Calculated properties

S_C in cubic dititanium carbide (x_S = 6.25%) was studied in r²SCAN, where its lattice constant a equals 8.673 Å, its mean distance from the doped site to its 6 nearest neighbours equals 2.301 Å and its change in volume per atom equals 1.579 %.
Si_Sb in V6GeSb [Pm-3] (on 1 of 4 sublattice sites) was studied in r²SCAN, where its lattice constant a equals 4.797 Å, its mean distance from the doped site to its 12 nearest neighbours equals 2.612 Å and its change in volume per atom equals -1.778 %.
Within r²SCAN, Sc12TiIn3 [P4/mmm] is found to have a lattice constant a of 4.496 Å and a lattice constant c of 18.25 Å.
Within HSE06, Te_As in Cs2GeAs2 [Ibam] (on 1 of 12 sublattice sites) is found to have a lattice constant a of 7.757 Å, a lattice constant b of 14.76 Å, a lattice constant c of 6.713 Å, a mean distance from the doped site to its 2 nearest neighbours of 2.887 Å and a change in volume per atom of 1.918 %.
Bi4Sb2SeTe8 [P3m1] was studied in r²SCAN+D3(BJ), where its lattice constant a equals 4.330 Å and its lattice constant c equals 30.92 Å.
Within r²SCAN, Sb_As in CaYNi2As2 [P-3m1] (x_Sb = 5.56%) is found to have a lattice constant a of 4.024 Å, a lattice constant c of 8.080 Å, a mean distance from the doped site to its 3 nearest neighbours of 2.452 Å and a change in volume per atom of 0.928 %.
Y3PtAl3Ge2 [P-62m] was studied in r²SCAN, where its lattice constant a equals 6.971 Å and its lattice constant c equals 4.230 Å.
Within r²SCAN, Au_Ir in Mg4IrZn [I4/m] (on 1 of 10 sublattice sites) is found to have a lattice constant a of 6.484 Å, a lattice constant c of 10.98 Å, a mean distance from the doped site to its 10 nearest neighbours of 2.768 Å and a change in volume per atom of 0.576 %.
Al_In (next to 3 Co, 3 Cu and 3 In) in CoCuIn2 [P6/mmm] (on 1 of 18 sublattice sites) was studied in r²SCAN, where its lattice constant a equals 5.237 Å, its lattice constant c equals 8.967 Å, its mean distance from the doped site to its 9 nearest neighbours equals 2.743 Å and its change in volume per atom equals -1.103 %.
Within r²SCAN, Li_Si in α-quartz silicon(IV) oxide [P3221] (x_Li = 4.17%) is found to have a lattice constant a of 4.932 Å, a lattice constant c of 5.416 Å, a mean distance from the doped site to its 4 nearest neighbours of 1.837 Å and a change in volume per atom of 0.593 %.
TiMn12 [C2/m] was studied in PBEsol, where its lattice constant a equals 9.175 Å, its lattice constant b equals 8.023 Å and its lattice constant c equals 4.449 Å.
Cu2GaAlO4 [Imm2] was studied in r²SCAN, where its lattice constant a equals 2.904 Å, its lattice constant b equals 22.72 Å and its lattice constant c equals 5.043 Å.
Within r²SCAN, P_O (site 3 of 3) in NaCr3O8 [C2/m] (on 1 of 24 sublattice sites) is found to have a lattice constant a of 8.529 Å, a lattice constant b of 5.535 Å, a lattice constant c of 7.037 Å, a mean distance from the doped site to its nearest neighbour of 2.198 Å and a change in volume per atom of 5.943 %.
Pt substituting for Nb in Nb3Au [Pm-3n] (1 in 24) was studied in r²SCAN, where its lattice constant a equals 5.207 Å, its mean distance from the doped site to its 14 nearest neighbours equals 3.013 Å and its change in volume per atom equals -0.576 %.
Within r²SCAN, Rh_W in tetragonal tungstia [P4/ncc] (x_Rh = 25%) is found to have a lattice constant a of 5.182 Å, a lattice constant c of 7.877 Å, a mean distance from the doped site to its 5 nearest neighbours of 1.883 Å and a change in volume per atom of -2.330 %.
Mn substituting for Fe (site 2 of 2) in Fe4CoNi15 [P4/mmm] (12.5% Mn) was studied in r²SCAN, where its lattice constant a equals 3.504 Å, its lattice constant c equals 17.64 Å, its mean distance from the doped site to its 12 nearest neighbours equals 2.501 Å and its change in volume per atom equals 0.359 %.